Calculated properties

SrHfNb2O8 (space group P-3m1, #164), with the lattice vectors of SrHfV2O8 / DFT-PBEsol (remark: without LO-TO splitting) / highest zone-center phonon frequency 1025 cm-1
ScMnNiPt (space group F-43m, #216) / DFT (r2SCAN) / volume 15.3 Å³/atom
Sn5SSeTe3 (space group Cm, #8) / DFT-PBEsol / density 6.353 g/cm³ / lattice constant a 7.492 Å / lattice constant b 4.327 Å / lattice constant c 17.71 Å / β of the conventional cell 98.12 ° / mean distance from the Sn site to its first shell of neighbours 3.055 Å
Ba2HfPtO6 (space group Fm-3m, #225) / DFT-PBEsol / bulk modulus 182 GPa